Computed values

When gaseous RhMe (name: methylrhodium) is calculated with ωB97M-V without VV10//ωB97X-D3(BJ) (remark: a ground state's spin is unsure), the total dipole moment is 2.03 D. We ran r2SCAN+rVV10 on an anatase TiO2 supercell of 24 formula units with 2 Ti replaced by La and 1 O vacancy (lowest arrangement found, stress-free, space group Pmm2, the ideal anatase cell's axes a ≤ b) (remark: this method missed its lab check; the anatase cell is partly reconstructed; the cell is polar, so this may be a frozen ferroelectric's response; its symmetry isn't settled) and found that its polar soft-mode frequency ω_SM along a is 169 1/cm, its soft phonon frequency for polarization along b is 232 1/cm, its soft-mode wavenumber along c is 277 1/cm, its ratio of the soft-mode dielectric strength to the ionic permittivity along a is 0.12, its soft-mode share of the b-axis lattice permittivity is 0.23 and its Δε_soft/ε_ion along c is 0.15. When the gas-phase ion-pair formation e⁻ + iBu → C3H6⁺ + CH3⁻ + e⁻ (parent molecule: isobutyl radical) is calculated with r2SCAN-D4//ωB97X-D3(BJ) (remark: not checked against measurements), the thermodynamic threshold energy at 0 K is 10.38 eV. We ran r2SCAN+rVV10 on rescaled rev-vdW-DF2 geometries on F in place of one Si atom 5.1 Å below the Si-terminated PtSi(011) surface (axes b < a < c) (remark: the same calculation in rev-vdW-DF2 missed its lab check on pure metals) and found that its F_Si defect formation energy with chemical potentials fixed by gas-phase HF minus ½ H2 for F and the elemental solid for Si is 2.25 eV. When the reaction CoCp2 → C10H9Co* + H* (by C-H scission; CoCp2 = bis(cyclopentadienyl)cobalt) at a full inhibitor layer of acetylacetone (enol) (bound by Hacac → C5H7O2* + ½ H2; 2.7 per nm²) on Cu (111), bare (1.48 nm² cell) is calculated with rev-vdW-DF2//r2SCAN+rVV10 (remark: not checked against measurements; the inhibitors move aside, over an unknown barrier), the saddle-point energy relative to the isolated reactants is 1.03 eV, the activation energy E_a referenced to the adsorbed state is 1.69 eV, the ΔE_TS = E_TS(with inhibitor) − E_TS(without inhibitor), best site on each surface is 1.03 eV and the E(adsorbed products) − E(separated reactants) is 0.04 eV. We ran r2SCAN+rVV10 on W(NtBu)2(NMe2)2 adsorbed on bare Si(100), with buckled dimers (p(2×2)) (coverage 0.42 per nm², intact) (remark: the gap nearly closes, so it's sensitive to the cell and method) and found that its adsorption energy contribution from nonlocal vdW correlation is -1.06 eV. When the gas-phase ion-pair formation e⁻ + Sn(CF3) → Sn⁺ + CF3⁻ + e⁻ is calculated with CCSD(T)//ωB97X-D3(BJ) (remark: not checked against measurements), the thermodynamic threshold energy at 0 K is 7.67 eV. We ran r2SCAN ΔSCF on r2SCAN+rVV10 geometries on a C atom (bonded to 2 H and 2 C; one of 2 alike) of gaseous tetrahydrofuran (THF) (isolated molecule) and found that its C 1s core-electron binding energy (CEBE) relative to vacuum after calibration to a single measured line is 290.82 eV, its carbon 1s core-electron binding energy shift (ΔCEBE) from C bonded to 4 H in gaseous CH4 is -0.02 eV, its initial-state C 1s chemical shift referenced to C bonded to 4 H atoms in the free CH4 molecule is 0.67 eV and its screening contribution to the C 1s binding energy shift with respect to C bound to 4 H atoms in gaseous CH4 is -0.69 eV.